Within PBEsol, Si: silicon with 2 B added and 4 Si removed, in charge state −1, structure f3adf7 is found to have an energy from the start of -3.27 eV.